Calculated properties

Q: What does PBE0-D3(BJ)/SMD//B3LYP-D4 give for the splitting of the silicon–bromine bond of Si(SiH₃)₃–Br (a cluster mimicking silicon etched with a halogen) by HF₂⁻ in water (cluster-continuum, 1 added explicit waters, etchant at 1 M, addition–elimination via an adduct) (remark: this method missed its lab check; no saddle was found, so a constrained structure stands in for it; with so few waters the separated reactants lie too high, so the etchant seems too reactive)?
A: The G_rel(TS2) at 25 °C (Si–Br bond rupture, isolated reactants = 0) is 0.8 kJ mol⁻¹.

Task: estimate the ωB97M-V/SMD//B3LYP-D4 result for the scission by HF(aq) with H₃PO₄(aq) of the Si–N bond in the Si(NHSiH₃)₂F-NHSiH₃ cluster model of SiN_x (1 M pre-complexed etchant, +3 explicit H2O, associative route) (remark: this method missed its lab check).
Answer: Gibbs free energy change from the isolated reactants to the second transition state (hydrogen transfer) at 25 °C -0.6 kJ mol⁻¹

Q: What does ωB97M-V/C-PCM//B3LYP-D4 give for the aqueous cleavage of the Al-P bond of Al(OH)2(H2O)-PH2 (a cluster model of AlP) by acid hydrolysis with H3O⁺ (3 further explicit waters, etchant at 1 mol/L, hydrolysis) (remark: this method missed its lab check; in ωB97M-V/SMD it lies below a neighboring minimum, so is no barrier from that side; includes the metal's uptake of water; the metal may hold too few waters)?
A: The G_rel(TS2) at 25 °C (Al–P bond rupture, isolated reactants = 0) is -75.6 kJ mol⁻¹.

Q: What does ωB97M-V/C-PCM//B3LYP-D4 give for the aqueous cleavage of the Ge-O bond of Ge(OH)3-OGe(OH)3 (a cluster model of GeO2) by water (2 further explicit waters, in pure water, associative path) (remark: this method missed its lab check; in ωB97M-V/SMD it lies below a neighboring minimum, so is no barrier from that side)?
A: The Gibbs free energy of TS2 (2 H transfers) relative to the separated reactants at 25 °C is 56.2 kJ mol⁻¹ and the ΔG‡(TS3) relative to separated reactants (Ge–O scission + 2 H transfers, 25 °C) is 63.9 kJ mol⁻¹.

Q: What does r2SCAN-D4/SMD//B3LYP-D4 give for SiH(GeH₃)F-H + OH⁻ (aqueous Si-H cleavage, SiGe cluster model) (3 additional explicit H₂O, etchant at 1 mol L⁻¹, associative reaction path) (remark: this method missed its lab check; no saddle was found, so a constrained structure stands in for it)?
A: The G_rel(TS2) at 25 °C (Si–H bond rupture, isolated reactants = 0) is 13.3 kJ mol⁻¹.

Task: estimate the DLPNO-CCSD(T)/CBS//B3LYP-D4 plus ωB97M-V/SMD solvation result for Si-Si bond cleavage in Si(OH)₃-SiH₂PH₂ by OH⁻ in aqueous solution (P-doped Si cluster model) (3 additional explicit H₂O, etchant at 1 mol L⁻¹, associative reaction path) (remark: this method missed its lab check; in ωB97M-V/SMD it lies below a neighboring minimum, so is no barrier from that side).
Answer: G_rel of the second TS (Si–Si bond rupture, 25 °C, zero at the isolated reactants) 16.3 kJ mol⁻¹

Task: estimate the LC-ωPBE-D3(BJ)/SMD//B3LYP-D4 result for Ge-Si bond breaking by HF₂⁻(aq) in SiGe modeled as a Ge(OH)F₂-SiH₃ cluster (3 additional explicit H₂O, etchant at 1 mol L⁻¹, associative reaction path) (remark: this method missed its lab check; in ωB97M-V/SMD it lies below a neighboring minimum, so is no barrier from that side).
Answer: G_rel of the second TS (H transfer and Ge–F bond formation, 25 °C, zero at the isolated reactants) 46.5 kJ mol⁻¹

Q: What does ωB97M-V/SMD//B3LYP-D4 give for NH₃-assisted aqueous H₂O₂ oxidation of Si-H in the Si(SiH₃)F₂-H model cluster of silicon (nonconcerted oxidation, 3 additional explicit H₂O, 1 M preformed etchant complex) (remark: this method missed its lab check; probably too high, as this functional overestimates saddles with a long O-O bond)?
A: The Gibbs free energy of TS2 (H–O formation, Si–H and O–O cleavage, H transfer) relative to the separated reactants at 25 °C is 55.9 kJ mol⁻¹.